{"formula": "tetragonal Ti5Mn4Sn", "sg": "P4/mmm, #123", "xc": "r2SCAN", "average QTAIM charge of Ti [e]": 0.98, "average QTAIM charge of Mn [e]": -0.97, "average QTAIM charge of Sn [e]": -0.99}
{"formula": "tetragonal ZrPt2In7", "sg": "I4/mmm, #139", "xc": "r2SCAN", "average QTAIM charge of Zr [e]": 1.19, "average QTAIM charge of Pt [e]": -1.35, "average QTAIM charge of In [e]": 0.22}
{"formula": "CaY2Zn", "sg": "P4/mmm", "xc": "r2SCAN", "average QTAIM charge of Ca [e]": 1.08, "average QTAIM charge of Y [e]": 0.51, "average QTAIM charge of Zn [e]": -2.11}
{"formula": "tetragonal Rb2FeSbF6", "sg": "I4/mmm, #139", "xc": "r2SCAN+U", "average QTAIM charge of Rb [e]": 0.91, "average QTAIM charge of Fe [e]": 1.59, "average QTAIM charge of Sb [e]": 1.54, "average QTAIM charge of F [e]": -0.83}
{"formula": "rhombohedral La3Rh7Sn2", "sg": "R-3m, #166", "xc": "r2SCAN", "average QTAIM charge of La [e]": 1.44, "average QTAIM charge of Rh [e]": -0.73, "average QTAIM charge of Sn [e]": 0.38}
{"formula": "AgInZrS4", "sg": "Imma", "xc": "r2SCAN", "average QTAIM charge of Ag [e]": 0.50, "average QTAIM charge of In [e]": 1.46, "average QTAIM charge of Zr [e]": 2.23, "average QTAIM charge of S [e]": -1.05}
{"formula": "SrIn3Bi3", "sg": "P21/m", "xc": "r2SCAN+rVV10", "average QTAIM charge of Sr [e]": 1.38, "average QTAIM charge of In [e]": 0.03, "average QTAIM charge of Bi [e]": -0.49}
{"formula": "orthorhombic HfGeSi", "sg": "Cmcm, #63", "xc": "r2SCAN", "average QTAIM charge of Hf [e]": 1.49, "average QTAIM charge of Ge [e]": -0.88, "average QTAIM charge of Si [e]": -0.60}